Compound  Symmetry  System  Functional  Remark  Result  experiment
Mg3Zn4O7 (magnesium zinc oxide)  Cm, no. 8  Cm ordered phase, 43% dissimilar pairs  rigid-ion Morse (force field)  -  energy difference ΔE with respect to the Cm arrangement having 48% dissimilar-atom pairs 0.100 meV atom⁻¹  -
GaAl3As4  P2/m  +2% biaxial strain in the (100) plane  GFN1-xTB (tight binding)  doubtful: it relaxed to a cell whose proportions differ from the given one's by over 8%  volume 18 Å³ per atom  -
hexagonal GaN  -  -  HSE  -  calculated smallest direct gap 2.762 eV  band gap 3.39 eV (2H, 300 K)
ZrSnS2Se2  P2/m  +1.5% biaxial strain in the (100) plane  PBE+D3(BJ)  -  distance from Se to its farthest first-shell neighbor 2.754 Å; strain along the (100) plane normal -1.431 %  -
L10 NiFe  P4/mmm  -  PET-OMat-S (machine-learned potential)  -  relative energy E_rel (reference: C2/m structure) -44.49 meV atom⁻¹  -
RuCu3  P4/mmm  -  vdW-DF  -  volume 13 Å³ per atom  -
Fe2CoCu intermetallic  Cmmm, no. 65  -  TPSS  doubtful: it includes the strain energy of another functional's geometry  heat of formation 0.1 eV/atom  -
BaSrHf2O6  P4/mmm  -  PET-OMAD-S+D3(BJ) (machine-learned potential)  -  volume 14 Å³ per atom  -
HfPtS4 (hafnium platinum sulfide)  P2/m, no. 10  +2% strain along the [100] axis, no transverse cell relaxation  PBE+D3(BJ)  -  minimum optical phonon frequency ω_min at the Γ point (imaginary modes negative) -83.84 1/cm  -
Al4SbAs3  P-43m, no. 215  -  GGA-PBEsol  -  volume 24 Å³ per atom  -
MnFePtCo  P4mm  -  GGA-PBEsol  -  volume 13 Å³ per atom  -
Tl2Al2SSe3  P3m1  -2.4% uniaxial strain along [1-100]  PBE+D3(BJ)  doubtful  effective mass of electrons 0.11 m_e  -
Mn2SSe  C2/m, no. 12  -  DFT-LDA  -  largest local spin magnetic moment μ_spin 4.146 Bohr magnetons  -
CaLa2ZrO6 (calcium lanthanum zirconium oxide)  P21/c, no. 14  -  GGA-PBEsol  -  volume 14 Å³ per atom  -
Ta4AlC3 MAX phase  -  -  r²SCAN  -  a 3.125 Å; cell parameter along the c axis 24.15 Å; density ρ 12.79 g/cm3; average nearest-neighbour interatomic distance 2.275 Å; minimum first-shell distance around Ta 2.167 Å; distance from Ta to its farthest first-shell neighbor 2.244 Å  a = 3.087, c = 23.7 Å (β (413 MAX phase)), density 12.9 g/cm³ (α (413 MAX phase), theoretical density from lattice parameters)
CdZnO2  P3m1  -2.25% biaxial strain in the (0001) plane  HSE06+D3(BJ)  -  calculated bandgap energy 1.1 eV  -